DFT results

compound & symmetry & system & functional & electronic DOS in a window of about ±0.2 eV centered on the Fermi energy [states/eV per atom] & total energy per atom referenced to zero strain [meV per atom] & stress along the uniaxial loading direction (positive for tension) [GPa] \\
\hline
NbW$_{6}$ & Fmmm, orthorhombic & +1% strain along the [001] axis, no transverse cell relaxation & PBE & 0.418 & 2.188 & 4.429 \\